DFT results

Crystal  System  Functional  Remark  Impurity segregation energy from substitutional solution in bulk molybdenum, energetically most favourable site (negative if bound) [eV]
Na solute atom in the [001]-tilt Σ5 (210) symmetric grain boundary of bcc Mo  solute coverage of one atom per 0.89 nm²  RPBE  the same calculation in r2SCAN missed its lab check  -1.01
Zr segregant at the Ti-terminated Mo(110)/TiN(111) coincidence interface  one solute atom per 0.98 nm², with TiN strained 0.2% and -2.7% to fit a 14:13 surface-cell match at 0.8° rotation  RPBE  not checked against measurements; an idealized interface, with no sites tried inside the TiN  0.13
manganese segregated at the Mo(110)∥N-terminated wz-AlN(0001̄) coincidence interface  one solute atom per 0.84 nm², with AlN strained 1.4% and -0.6% to fit a 6:5 surface-cell match at 19.5° rotation  r²SCAN  not checked against measurements; an idealized interface, with no sites tried inside the AlN  -0.65